DFT results

Cd3SSe2 (No. 156), +3.6% uniaxial strain along [0001], other dimensions held / SevenNet-l3i5+D3(BJ) (machine-learned potential) / strain energy 8.918 meV per atom / tension-positive uniaxial stress 2.852 GPa